Simulation summary

compound, case, functional, "ΔZPE of reaction, from isolated reactants to product [eV]"
bare β-Si3N4(10-10), "etch step F2(g) → 2 F (each on 1 Si), with the surface's N-Si and N-Si and N-Si parted (F2 breaking its F-F bond), 1.32 nm² cell", r²SCAN+rVV10, 0.08